regular Ge-O bond near the interface of GeO2 on Ge(001), 1.4 Å into the amorphous GeO2 from interface 1, total charge 0, reaction: among the atoms of Ge-O + H2O, a step that breaks Ge-O and O-H and forms Ge-O and O-H
functional: RPBE
remark: one path at one site in one model; a more direct path may be much lower; more than one step, with one saddle converged; not checked against measurements
apparent activation energy relative to the separated neutral site and gas-phase H2O: 1.19 eV

Ga diffusion along the coincidence-site-lattice interface between Rh(111) and O-terminated α-quartz SiO2(0001), 13:4 lattice match, 13.9° rotation, strains of -1.5% and -1.5% in SiO2
functional: RPBE
remark: the same calculation in r2SCAN missed its lab check; an idealized interface
E_m(Ga_Rh–V_Rh) along [-101]: 2.42 eV
E_m(Ga_Rh–V_Rh) along [1-21]: 2.42 eV
gallium interstitial or interstitialcy migration barrier in the [-101] direction: 1.33 eV
gallium interstitial or interstitialcy migration barrier in the [1-21] direction: 1.33 eV

clean Si(001)-2×1, strained by +3.0% in its plane, reaction Te (adatom) + Si (top layer) → Te (top layer) + Si (adatom) (incorporation of an adatom), 2.51 nm² cell
functional: HSE06-D3(BJ)//r²SCAN+rVV10
remark: not checked against measurements; includes a rearrangement of the surface
incorporation energy (negative if favorable): 0.53 eV

amorphous SiO2 (densified) containing one interstitial In atom, charge state q = +3, electron chemical potential at midgap, average over the cells' most stable sites
functional: r²SCAN+rVV10 on r²SCAN geometries
remark: not checked against measurements; the glass is a bond-switching model
solution energy relative to bulk In: 5.23 eV
E_sol vs. isolated In atom: 2.58 eV